First-principles data

- Cs2CeI6 (space group No. 225), (111) surface, d_slab = 6.8 Å: HSE06 hybrid DFT calculated min. direct gap 2.040 eV
- Mg<sub>3</sub>Pt<sub>2</sub>Au (space group P4/mmm), neutral Au vacancy (V<sub>Au</sub>), supercell size: 54 atoms, reference: pure elements: rMS-RPBEl (remark: doubtful: it includes the strain energy of another functional's geometry) formation energy 1.11 eV
- CsCl-type CoSi (space group Pm-3m), Fe substituting for Si, 1 in 16: r2SCAN meta-GGA substitution energy E<sub>sub</sub> -0.60 eV
- InBiS<sub>2</sub> (space group P2<sub>1</sub>/m), (100) surface plane, 12.5-Å-thick slab: DFT-LDA calculated E<sub>gap</sub> 0.00 eV
- BaSbAs<sub>2</sub> (space group C2/m), neutral H interstitial defect (H<sub>i</sub>), supercell size: 32 atoms, reference: pure elements: mBEEF (remark: doubtful: it includes the strain energy of another functional's geometry) formation energy 1.04 eV
- Nb<sub>4</sub>NiInC<sub>2</sub> (space group P-6m2), (11-20) surface plane, 4.7-Å-thick slab: SG4 (remark: doubtful) mean density of states in a window of roughly ±0.2 eV centred on E<sub>F</sub> 0.622 states/eV per atom
- ZnCdAs<sub>2</sub>O<sub>7</sub> (space group P1): r2SCAN meta-GGA average volume per atom 12.7 Å³ per atom
- Cs6Li9S2Br13 (space group P1), far pair: SCAN net spin magnetic moment per cell 2 μB, largest local spin magnetic moment μ<sub>spin</sub> 0.409 μB
- CZSiS (space group Pmn2<sub>1</sub>): GW (G0W0 from r2SCAN) calculated largest energy gap near the Fermi level 2.219 eV, calculated gap between the highest occupied and lowest unoccupied levels 2.219 eV; vs experiment: band gap 3.1 eV (wurtz-stannite, indirect, E parallel to c, extrapolated to 0 K)
- InZnVF<sub>6</sub> (space group P312): r2SCAN meta-GGA (remark: without LO-TO splitting) highest optical phonon frequency at Γ 502 cm^-1
- Ti3W5 (space group C2/m), neutral W vacancy (next to 2 Ti and 6 W), 24-atom cell, W-rich: optB86b-vdW (remark: doubtful: it includes the strain energy of another functional's geometry) formation energy 3.65 eV
- TaMn<sub>2</sub>Ga (space group Fm-3m), Ta-site Nb (Nb<sub>Ta</sub>), 1/8 substitution: GGA-PBEsol substitution energy E<sub>sub</sub> 0.08 eV
- Pd<sub>4</sub>Cu<sub>3</sub>As (space group I4/mmm), neutral As vacancy (V<sub>As</sub>), calculated in a cell of 32 atoms: r2SCAN meta-GGA mean density of states in a window of roughly ±0.4 eV centred on E<sub>F</sub> 0.357 states/eV per atom
- Tl<sub>2</sub>TeCl<sub>2</sub>Br<sub>4</sub> (space group C2/m): r2SCAN meta-GGA heat of formation -0.87 eV per atom
- Zr<sub>2</sub>MnCu (space group P4/mmm), (110) surface plane, 6.8-Å-thick slab: GGA-PBEsol vacuum work function 4.10 eV
- CrNi14Ga (space group P4/mmm), neutral Ni vacancy (site 2 of 5), 32-atom cell, from the pure elements: GGA-PBEsol formation energy 1.53 eV